Simulation summary

| Formula | Space group | System | Theory | Remark | Result |
|---|---|---|---|---|---|
| Cu1 Hf2 La1 N4 | Cmcm | - | HSE | - | Hill shear modulus 122.7 GPa; VRH-averaged elastic modulus E 306.4 GPa; ν (Hill average) 0.249; isotropic aggregate V_P 6.026 km s⁻¹; transverse acoustic velocity v_T in polycrystalline form 3.484 km s⁻¹; elastic Debye temperature θ_D 494.2 K |
| Co1 Ga1 Ru1 V1 | P4mm | (110)-oriented surface, film thickness 4.2 Å | rev-vdW-DF2 | doubtful: it includes the strain energy of another functional's geometry | E_surf 2.0 J/m^2 |
| HfPd5Al | P4/mmm | Cd substituting for Pd (12-fold site), 1 in 20 | mBEEF | doubtful: it includes the strain energy of another functional's geometry | substitution energy E_sub 1.0 eV |
| Mg1 Sn3 | I4/mmm | neutral Mg vacancy (V_Mg), simulation box of 32 atoms | BEEF-vdW | - | N(E) within ~0.4 eV of E_F 0.542 states/eV per atom |